crystal; system; functional; remark; shortest bond length O-Zr [Å]; longest bond length O-Zr [Å]; bond length O-Mo (to the adsorbate) [Å]
bare monoclinic ZrO2(001); "surface O atom (bonded to 2 Zr, and to Mo of the adsorbate; 0.4 Å above the adsorbate-free surface's top heavy atom; one of 2 alike) beside reacted MoO2Cl2 (split into ClMoO2 (on O and Zr) and Cl (on Zr)), coverage 0.93 per nm²"; r²SCAN+rVV10; "the surface is metastable, as it has a lower form; other products may be lower"; 2.14; 2.20; 1.94